According to hybrid DFT (HSE06), C₂₁H₁₅NS₂ (space group P1̄, triclinic) has a calculated minimum direct energy gap of 2.81 eV and a calculated band gap including spin-orbit coupling of 2.72 eV. According to hybrid DFT (HSE06), C10H3Br2Cl2IN2 (space group P1) has a calculated minimum direct energy gap of 4.10 eV, a calculated band gap including spin-orbit coupling of 3.99 eV and a calculated direct band gap with SOC of 4.05 eV. According to hybrid DFT (HSE06), CaAs₂O₆ (space group P6₃/mcm, hexagonal) has a calculated minimum direct energy gap of 5.95 eV and a calculated band gap including spin-orbit coupling of 5.65 eV. According to hybrid DFT (HSE06), IrCl₆F₂ (space group P2₁/c, monoclinic) has a calculated minimum direct energy gap of 1.72 eV. At the hybrid DFT (HSE06) level, C₁₈H₁₂CrN₃O₂ (space group P1̄, triclinic) shows a calculated minimum direct energy gap of 2.59 eV. According to hybrid DFT (HSE06), BaSbTe₃ (space group P2₁2₁2₁, orthorhombic) has a calculated minimum direct energy gap of 0.85 eV, a calculated band gap including spin-orbit coupling of 0.55 eV and a calculated direct band gap with SOC of 0.70 eV. At the r2SCAN+rVV10 level, C20H14Cl6Hg3N4 (space group P-1) shows a calculated minimum direct energy gap of 1.99 eV and a calculated band gap including spin-orbit coupling of 1.89 eV. According to hybrid DFT (HSE06), PuPaTl₂Se₄ (space group P2/m, monoclinic) has a calculated minimum direct energy gap of 0.30 eV. According to hybrid DFT (HSE06), CsGeI₂Br (space group Cm, monoclinic) has a calculated minimum direct energy gap of 1.12 eV, a calculated band gap including spin-orbit coupling of 1.03 eV and a calculated direct band gap with SOC of 1.03 eV. At the hybrid DFT (HSE06) level, CdCs₂I₂Cl₂ (space group I4/mmm, tetragonal) shows a calculated minimum direct energy gap of 3.41 eV, a calculated band gap including spin-orbit coupling of 3.09 eV and a calculated direct band gap with SOC of 3.09 eV. According to hybrid DFT (HSE06), AlAgSrF₆ (space group P3̄1c, trigonal) has a calculated minimum direct energy gap of 5.12 eV and a calculated band gap including spin-orbit coupling of 5.03 eV. At the hybrid DFT (HSE06) level, SnSc₃S₆ (space group R3̄, rhombohedral) shows a calculated minimum direct energy gap of 0.77 eV, a calculated band gap including spin-orbit coupling of 0.77 eV and a calculated direct band gap with SOC of 0.77 eV.